1. Fe₅Ir intermetallic [Cmmm, orthorhombic]: v2-sregTM net magnetization 2.32 μB per atom
2. Fe6Al2B [P-62m], neutral Fe-on-Al antisite, 27-atom cell: GGA-PBEsol mean outward relaxation of the nearest neighbours around the defect -0.012 Å, largest displacement magnitude among host-lattice atoms 0.053 Å
3. Hf₄Rh₃Zn intermetallic [I4/mmm, tetragonal]: HSE (remark: doubtful: it includes the strain energy of another functional's geometry) formation energy from the elements -0.79 eV/atom
4. tantalum tin sulfide (TaSn₃S₈) [P2/m, monoclinic], neutral Cuᵢ, supercell size: 24 atoms: BEEF-vdW DOS within ~0.4 eV of EF 0.213 states/eV per atom